crystal  case  theory  remark  ⁶⁹Ga principal hyperfine coupling constant (smallest in magnitude) [MHz]  ⁶⁹Ga A-tensor eigenvalue of intermediate magnitude [MHz]  ⁶⁹Ga principal hyperfine coupling constant (largest in magnitude) [MHz]
wurtzite gallium(III) nitride  iron interstitial (Fe_i), charge +1, spin 3/2, about C3v symmetry, nucleus: Ga with 4 N at 1.86 to 2.09 Å and 1 Fe at 2.29 Å, 2.29 Å from the atom with the most spin, mean of 3 alike  HSE06  the isotropic part lacks core polarization  -34.2  -35.6  -35.9